- IrWO5 (space group Amm2), +2% axial strain along [010] at fixed cross-section: PBE electronic DOS in a window of about ±0.2 eV centered on the Fermi energy 0.259 states/eV per atom
- IrCu2Al6 (space group P2/m): r2SCAN V/N 16.3 Å³/atom